Simulation summary

Calculations on LaRuBH (P4/nmm) with r2SCAN yield a net moment of 0.00 μB per atom.
With r2SCAN+rVV10, we obtain for Ba2NI (R-3m) a net moment of 0.00 μB per atom.
With r2SCAN, we obtain for Ag4TeS7 (R3) a net moment of 0.00 μB per atom.
Calculations on HP3-silicon disulfide with vdW-DF-cx yield a net moment of 0.00 μB per atom.